Computed values

When monoclinic RbGaS$_3$ (space group No. 14) is calculated with HSE06 hybrid DFT, the computed least direct gap is 3.59 eV.